Hf₁₀Ga₆C [#162], V(Hf)× defect (site 3 of 3), 34-atom host supercell | r²SCAN | largest shift of a host atom 0.289 Å
AlSeO4F [P-1], neutral O interstitial, 28-atom cell | HSE | largest shift of a host atom 0.936 Å